Computed values

| Formula | Symmetry | Case | Functional | Surface energy [J/m^2] |
|---|---|---|---|---|
| In2GaAlP4 | P3m1, trigonal | (11-20) slab, 6.1-Å-thick slab | GGA-PBE | 0.61 |
| Ta2MoCo9 | R-3m, rhombohedral | (0001) slab, 6.1-Å-thick slab | EAM (force field) | 2.22 |